C<sub>4</sub>H<sub>20</sub>Cl<sub>6</sub>Ir<sub>2</sub>O<sub>6</sub> [P-1], +1.6% (001) biaxial strain, out-of-plane dimension fixed; r2SCAN+D3(BJ) (remark: doubtful); reciprocal of the direction-averaged inverse hole effective mass 7.948 m0